DFT results

Compound	Space group	System	Method	Ionization potential (IP) [eV]
FeC6H2O4N2·2H2O	P-1	(110) surface, ending in O over 2 H, from the bulk band edges	HSE06	5.85
cubic Cd3ZnS4 (110) surface	P-43m	S-terminated, with 2 Cd beneath, from the bulk band edges	HSE06	6.64
Cs2RbBiF6	Fm-3m	(100) surface, ending in F over 2 Cs, from the bulk band edges	r²SCAN	5.64
FePdTeO6	P42nm	(101) surface, ending in O over Pd, from the bulk band edges	r²SCAN	6.15
rhombohedral KLuS2 (10-11) surface	R-3m	terminated by half a plane of K, with S beneath, from the bulk band edges	r²SCAN	4.57
monoclinic Cu2In2Te3S (110) surface	C2	Cu-terminated, with Te beneath, from the bulk band edges	r2SCAN+rVV10	4.96
tetragonal Cd2TeSe (112) surface	P-4m2	Cd-terminated, with CdTeSe beneath, from the bulk band edges	HSE06	5.90
orthorhombic ZnFeF4 (010) surface	Cmmm	F-terminated, with ZnFeF2 beneath, from the bulk band edges	r2SCAN+U	5.69